Computed values

Q: What does LAK ΔSCF on r2SCAN geometries give for an In atom (with a share of the trapped electrons; neighbours O at 2.14, 2.22 and 2.29 Å; nearest metal In at 2.98 Å; 1.41 Å from the defect) at an O vacancy (charge 0; the missing O was bonded to 2 In and 1 Ga; nearest metals In at 1.4 Å, In at 2.3 Å, Ga at 2.4 Å, In at 3.1 Å and Zn at 3.2 Å) in amorphous phase of InGaZnO₄ (3 K/ps quench) (remark: not checked against measurements; a learned potential made the glass)?
A: The In 3d core-level binding energy shift relative to the In average in the defect-free film is -0.26 eV.